First-principles data

Nb5W3 (P4/mmm) by rMS-RPBEl => electronic density of states near the Fermi level (within about 0.2 eV) 0.860 states/eV per atom